First-principles data

When W substituting for Ta in K4Ta3NbO12 [Im-3m] (1 in 6) is calculated with HISS, the calculated largest E_g near the Fermi energy is 3.385 eV and the calculated E_LUMO − E_HOMO is 0.000 eV.
We ran MACE-MPA-0 (machine-learned potential) on a gallium-for-germanium substitution (Ga_Ge) (9-fold site) in ScNi6Ge4 [P-6m2] (1/12 substitution) and found that its substitution energy is 0.10 eV.
We ran DFT-r2SCAN on InAl4As4Sb(11-20) surface [R3m] (t_film = 6.2 Å) and found that its IP is 5.35 eV.
When Ta2Co3Sn [P6_3/mmc] is calculated with DFT-r2SCAN, the density of states within about 0.4 eV of the Fermi energy is 1.119 states/eV per atom.
When a molybdenum-for-chromium substitution (Mo_Cr) in CrCo7 [Fm-3m] (1/4 substitution) is calculated with DFT-r2SCAN, the density of states within about 0.4 eV of the Fermi energy is 0.864 states/eV per atom, the spin polarisation near the Fermi level is -12.30 %, the total spin moment per cell is 54.9 μB and the maximum site-projected spin moment is 2.472 μB.
We ran DFT-r2SCAN on Rb2FeSe2O6 [R-3m] and found that its lattice parameter along the a axis is 5.625 Å and its c-axis length is 19.30 Å.
We ran r²SCAN+D3(BJ) on ScAg2Zn [P4mm] and found that its density of states within about 0.2 eV of the Fermi energy is 0.567 states/eV per atom and its average band velocity magnitude at E_F is 4.392 10⁵ m/s.
When YbAu2Si2(100) surface [I4/mmm] (t_film = 6.4 Å) is calculated with DFT-PBEsol, the surface formation energy is 1.21 J m⁻².
When Cr2Pd6Ni(010) surface [Fmmm] (t_film = 11.1 Å) is calculated with DFT-HSE06 (remark: not the ground state; doubtful), the work function Φ is 4.68 eV.
We ran GFN1-xTB (tight binding) on W4S6TeSe [Pm] (remark: doubtful: it relaxed to a cell whose proportions differ from the given one's by over 8%) and found that its direction-averaged hole mass m_h (harmonic mean) is 1.361 m_e, its arithmetic mean of the Voigt and Reuss shear moduli is 44.66 GPa, its polycrystalline Young's modulus (Hill) is 110.3 GPa, its highest Gamma-point phonon wavenumber of the calculated cell is 434.9 cm^-1 and its VRH Poisson's ratio is 0.235.
We ran DFT (LDA) on As substituting for Si (next to 6 Mo, 3 Si and 1 Ti) in Ti2Mo4Si5 [C2/c] (1 in 20) and found that its density of states within about 0.4 eV of the Fermi energy is 0.651 states/eV per atom.
We ran r²SCAN+SOC on a titanium-for-tantalum substitution (Ti_Ta) in Ta2Ru5As [Pbam] (1/8 substitution) (remark: doubtful: it includes the strain energy of another functional's geometry) and found that its substitution energy is -0.37 eV.